Simulation summary

Compound, Space group, System, Method, Remark, Result
bare Co(0001), -, "reaction MoCl5 → MoCl4* + Cl* at a full inhibitor layer of (dimethylamino)trimethylsilane (bound by SiMe3(NMe2) → SiC5H14N* + ½ H2; 2.0 per nm²), 1.47 nm² cell, gas at 10 Pa", transition-state theory on r²SCAN+rVV10, "not checked against measurements; an unconfirmed saddle; the inhibitors move aside, over an unknown barrier; the product can fall back, so it assumes a further step that takes 1 s; with estimated vibrations", "log10(r_net / s⁻¹) per site at 250 °C, competing reactions neglected -3.3; log10(r_net / s⁻¹) per site at 400 °C, competing reactions neglected -2.6; log10(r_net / s⁻¹) per site at 550 °C, competing reactions neglected -2.1"
O in an interstitial site at the commensurate RuAl(110)/3C-SiC(111) interface with Si termination on the SiC side, -, "most stable interstitial site, one solute atom per 1.64 nm², matched at 13:20 surface cells, rotated by 16.1°, SiC strained by 0.8% and -1.3%", r2SCAN, "not checked against measurements; an idealized interface, with no sites tried inside the SiC", segregation energy relative to an interstitial site in bulk RuAl (negative = favourable) -2.63 eV
gas-phase dissociative electron attachment e⁻ + c-C4H6F2 → C4H6F⁻ (SMILES F[C]1CCC1) + F, -, "parent molecule: 1,1-difluorocyclobutane", CCSD(T)//ωB97X-D3(BJ), not checked against measurements, reaction threshold energy from thermochemistry at 0 K 4.84 eV
MnBr(CO)3 → Mn(CO)3 + Br (gas phase), -, -, B2GP-PLYP-D3(BJ)//ωB97X-D3(BJ), not checked against measurements; spin-contaminated, bond dissociation energy at 0 K 4.39 eV
InGaZnO4 in a low-density amorphous state at 4.75 g/cm³, -, "O atom (neighbours Zn at 1.82 Å (which has 3 O), Ga at 1.84 Å (4 O), Zn at 1.94 Å (4 O); 2.92 Å from the defect) at an O vacancy holding one H (charge -1; as H on metal; the missing O was bonded to 1 Ga and 2 Zn; nearest metals Ga at 1.8 Å, Zn at 2.3 Å, Zn at 2.7 Å, In at 3.1 Å and Ga at 3.8 Å)", LAK ΔSCF on r²SCAN geometries, "not checked against measurements; a learned potential made the glass; metals trap two of the electrons, and in HSE06 such forms are almost never as stable as charge +1; without the cell's charged background, about 0.2 eV higher per unit of positive charge", ΔE_B(O 1s) with respect to the pristine-film O average -0.12 eV
the gas-phase dissociative ionization e⁻ + Al(hfac) → Al⁺ + hfac + 2 e⁻, -, hfac: hexafluoroacetylacetonato, ωB97M-V//ωB97X-D3(BJ), not checked against measurements, reaction threshold energy from thermochemistry at 0 K 11.00 eV
orthorhombic HfSi2 (hafnium disilicide), Cmcm, "cleavage fracture on (010) planes, C49 structure, axes c < a < b, cut between atomic planes 1.55 Å apart, with Si outermost on both sides", RPBE on rescaled r²SCAN geometries, not checked against measurements, "relaxed work of separation W_sep in the 1×1 surface cell (both surfaces combined) 3.14 J/m²; unrelaxed cleavage energy (total for both faces) 3.26 J/m²; ideal cleavage strength (rigid separation, estimated at the opening where the r2SCAN stress peaks) 25.7 GPa"
amorphous In-Ga-Zn-O (In:Ga:Zn = 1:3:2), -, "O atom (bonded to 3 Ga; 3.47 Å from the defect) at interstitial H (charge -1; as a hydroxyl; nearest metals Ga at 2.4 Å, Zn at 2.6 Å, In at 2.9 Å, Zn at 3.0 Å and Zn at 3.0 Å)", r2SCAN, "not checked against measurements; a learned potential made the glass; metals trap two of the electrons, and in HSE06 such forms are almost never as stable as charge +1; includes a lasting rearrangement of the glass; without the cell's charged background, about 0.2 eV higher per unit of positive charge; with the core hole its sign may differ", initial-state contribution to the O 1s binding energy shift from the average over O atoms in the defect-free film -0.15 eV; initial-state ΔBE(O 1s) vs. the same atom without the defect -0.64 eV
gaseous As2H4, -, name: diarsane, B2GP-PLYP-D3(BJ)//ωB97X-D3(BJ), -, IP_vert 8.98 eV; adiabatic IP 8.67 eV
the reaction Ru(PF3)5* → Ru(PF3)4* + PF3* on Ru(0001) precovered with 7.5 O per nm², -, 1.59 nm² cell, RPBE//rev-vdW-DF2, "the reactant is unbound in this method, so this means little", E_a from the adsorbed reactant 2.00 eV
gas-phase dissociative electron attachment e⁻ + AlMe(vinyl) → AlMe + C2H3⁻, -, -, r²SCAN-D4//ωB97X-D3(BJ), not checked against measurements, reaction threshold energy from thermochemistry at 0 K 1.88 eV
adsorbate-free m-ZrO2(-111), -, "ligand transfer O* + NbF5 → O-NbF4* + F*, which hands F to a top Zr atom (originally bonded to 6 O), 1.33 nm² cell", transition-state theory on r²SCAN+rVV10, not checked against measurements; a higher saddle may lie on the way, "log10 of the surface reaction rate constant in s⁻¹ at 150 °C, from the adsorbed state 7.2; log10 of the surface reaction rate constant in s⁻¹ at 250 °C, from the adsorbed state 8.2; log10 of the surface reaction rate constant in s⁻¹ at 350 °C, from the adsorbed state 8.9"